At the DFT-HSE06 level, Sr4SnS5 (space group R-3m) shows a lowest q = 0 optical phonon frequency ν_opt (minus sign if imaginary) of 14.93 cm⁻¹. According to OFR2, ordered Ta0.5Nb0.5W0.5Mo0.5 (space group P4mm) has a ΔE_f of -0.12 eV atom⁻¹. According to DFT-r2SCAN, Pd5Pt (space group P4/mmm) has a lowest q = 0 optical phonon frequency ν_opt (minus sign if imaginary) of 61.78 cm⁻¹. At the SevenNet-0 (machine-learned potential) level, AsNbO4 (space group I4_1/a) shows a lowest q = 0 optical phonon frequency ν_opt (minus sign if imaginary) of -217.2 cm⁻¹. At the r²SCAN+rVV10 level, Tl2SiSe3 (space group P-1) shows a ΔE_f of -0.55 eV atom⁻¹. At the DFT-PBEsol level, ordered HgSe0.5Te0.5 (space group Pmc2_1) (remark: doubtful) shows a V/N of 31.6 Å3/atom. At the r²SCAN+D3(BJ) level, B2BrI5 (space group Pm) (at 2 GPa) shows a V/N of 32.2 Å3/atom. At the TPSSh level, BeAg2TiS4 (space group I-42m) (-1% uniaxial strain along [100]) shows a V/N of 20.4 Å3/atom. At the DFT-HSE06 level, La2Pd2PSbO2 (space group P4mm) (on the lattice of La2Pd2PAsO2) shows a calculated band gap of 0.00 eV. At the DFT-HSE06 level, ordered ZrTiGe0.5Si0.5 (space group P4mm) (+2% biaxial strain in the (001) plane) shows a V/N of 18.2 Å3/atom. According to PET-MAD-S 1.6 (machine-learned potential), CaPd2AsP3 (space group Imm2) has a V/N of 19.9 Å3/atom. According to SCAN, MgPb2S2Se (space group I4/mmm) has a calculated direct band gap of 1.471 eV. At the PET-OMAD-S (machine-learned potential) level, MoIrPt (space group I4mm) shows a G_H of 134.8 GPa, a VRH-averaged elastic modulus E of 349.9 GPa, a c11 of 509.5 GPa, a c12 of 119.1 GPa, a c13 of 222.7 GPa and a c33 of 447.4 GPa. At the DFT-r2SCAN level, tetragonal zircon BiVO4 (+0.8% uniaxial strain along [100]) shows a lowest q = 0 optical phonon frequency ν_opt (minus sign if imaginary) of 64.43 cm⁻¹. According to DFT-PBEsol, Ag2CdSiS2Se2 (space group Fmm2) (remark: doubtful) has a mean clamped-ion dielectric constant of 8.018, a lattice thermal conductivity (κ_xx + κ_yy + κ_zz)/3 at room temperature of 0.690 W m⁻¹ K⁻¹, a κ_l,avg (300 K, no isotope scattering) of 0.696 W m⁻¹ K⁻¹ and a n_avg (long-wavelength limit, mean over directions) of 2.832. According to r²SCAN+SOC, NbTi3Sb2P2 (space group P3m1) has a DOS near E_F (about ±0.2 eV) of 0.408 states/eV per atom.